We ran r2SCAN meta-GGA on MgCdSi2As4 (space group I-4) and found that its density is 4.32 g/cc, its decomposition energy (negative if stable) is -2 meV/atom and its cohesive energy is 3.26 eV atom⁻¹.
We ran r2SCAN meta-GGA on Zr3Ni3N (space group Fd-3m) and found that its density is 7.77 g/cc, its decomposition energy (negative if stable) is 53 meV/atom, its cohesive energy is 5.94 eV atom⁻¹ and its total density of states (TDOS) at E_F is 0.51 per eV per atom.
We ran r2SCAN meta-GGA on Ta24Al16SiN8 (space group R3) (no spin) and found that its density is 11.43 g/cc, its cohesive energy is 6.55 eV atom⁻¹ and its total density of states (TDOS) at E_F is 0.336 per eV per atom.
When Ca₇Mg₄PdO₁₂ (space group P3m1) is calculated with PBE0, the density is 3.89 g/cc and the decomposition energy (negative if stable) is 114 meV/atom.